crystal	symmetry	theory	atomic volume [Å3/atom]
ScCsP2Se6	Cm, monoclinic	r²SCAN+rVV10	33.1
PdCaSi3	I4mm, tetragonal	r2SCAN meta-GGA	17.6